Computed values

[rev-vdW-DF2] reaction Ir(acac)(CO)2* → Ir(CH3C(O)CC(CH3)O)(CO)2* + H* on Ir(211) precovered with 1.6 acac per nm², 1.82 nm² cell, acac: acetylacetonate (remark: this method missed its lab check on clean surfaces' barriers; the layer rearranges into a higher form than its reference, and a lower one may exist; the layer has a lower arrangement that the search missed; the search may have missed a lower arrangement of the layer): transition-state energy relative to the adsorbed reactant = 0.43 eV